Computed values

According to DFT-LDA, laitakarite (Bi4Se3) has a computed energy gap of 0.00 eV.

At the TASK level, Mg2GeO4 (I-42d) (-3% biaxial strain in the (001) plane) shows a computed lowest direct bandgap of 5.666 eV. In experiments on Mg2GeO4 (spinel, Fd-3m), the optical gap is 5.1 eV (film, spectroscopic ellipsometry).

At the PET-OMat-S (machine-learned potential) level, Mg5ZnSe5Te (No. 143) shows a volume of 27.5 A^3/atom.

According to HSE06+D3(BJ), C5H12Cl2N4OZn (No. 2) (under 3 GPa) has an electron band mass of 2.29 mₑ.

At the DFT (PBEsol) level, the lead niobium oxide Pb2NbO4 (No. 139) shows a formation enthalpy of -1.73 eV per atom.

According to HSE06+D3, C6H4BrNO (No. 4) (under 4 GPa) has a computed energy gap of 2.48 eV.

At the r2SCAN meta-GGA level, Mn2Ir5Rh5 intermetallic (No. 47) (applied [010]–[100] shear of +1.5%) shows a net magnetization of 0.36 μ_B/atom.

According to r2SCAN meta-GGA, Ba2Cu2AsSbF2 (No. 99) (+2.4% isotropic strain within the (001) plane) has a volume of 22.0 A^3/atom.

At the r2SCAN meta-GGA level, Cd7S2Se2Te3 (R3m) shows a formation enthalpy of -0.65 eV per atom.

According to HSE06 hybrid DFT, HfCoNiSi3 (R3m) (+1.5% biaxial strain in the (0001) plane, other dimensions held) has a computed energy gap of 0.00 eV.

At the DFT (PBEsol) level, cubic perovskite CsMgF3 shows a formation enthalpy of -3.21 eV per atom.

At the HSE06 hybrid DFT level, Ga2AlAs3 (Cmc21) (-0.5% uniaxial strain along [100]) shows a volume of 22.8 A^3/atom.

At the GW (G0W0@r²SCAN) level, In2Al2BP5 (No. 8) (+1.2% isotropic strain within the (010) plane) shows a computed lowest direct bandgap of 1.601 eV.

According to r2SCAN meta-GGA, Cu5In2Sn2 intermetallic (No. 164) (under 0.5 GPa) (remark: doubtful: the average over energy may be far from the value at the Fermi level itself, and can even change the other way) has a DOS near E_F (about ±0.2 eV) of 0.286 states/eV per atom.

At the DD-RSH-CAM level, C2H6N10O2 (No. 2) (under 4 GPa) shows a computed lowest direct bandgap of 6.029 eV.

At the r²SCAN+SOC level, MgZnPb (P63/mmc) shows a formation enthalpy of 0.08 eV per atom.

According to DFT (PBEsol), MoIrRh3Ni3 (P-4m2) has a D_calc of 12.65 g/cm³, a mean NN distance of 2.604 Å, a cell length a of 3.682 Å, a unit-cell edge length c of 7.482 Å and an average distance from the Rh site to its 12 nearest neighbors of 2.620 Å.

At the BEEF-vdW level, ordered Si0.5Sn0.5 (No. 82) (-1.6% isotropic strain within the (001) plane) shows an electron band mass of 0.13 mₑ.

According to HSEsol, CdMg7S6Se2 (P3m1) has a computed energy gap of 3.29 eV.

According to r2SCAN meta-GGA, the titanium niobium oxide TiNbO4 (No. 12) has a D_calc of 4.434 g/cm³, a mean NN distance of 1.902 Å, a cell length a of 12.26 Å, a b of 3.888 Å, a unit-cell edge length c of 6.710 Å and a lattice angle β of the conventional cell of 106.5 degrees.

At the DFT (PBEsol) level, CuTiNS (No. 166) (under 4 GPa) shows a DOS near E_F (about ±0.2 eV) of 0.154 states/eV per atom.

According to HSE06+D3, the strontium indium oxide SrIn2O4 (No. 166) has a computed energy gap of 2.36 eV. Experimentally, SrIn2O4 (tunnel structure, Pnma) has a band gap of 3.6 eV.

At the HSE06 hybrid DFT level, PbMnZnF6 (P312) (on the lattice of BaMnZnF6) shows a maximum spin magnetic moment on a single atom of 4.651 Bohr magnetons.

At the mBEEF level, α-CF4 (No. 15) shows an electron band mass of 0.68 mₑ.